* interstitial H near the interface of SiO2 on Si(001) under 1.5% biaxial tension, within amorphous SiO2, 0.4 Å off interface 1, attached to 1 Si in charge state q = +1, to 1 H in charge state q = -1: HSE06 (remark: one site in one model; shallow levels aren't counted; includes a wider rearrangement of the stack) stable charge across the gap of Si 1 e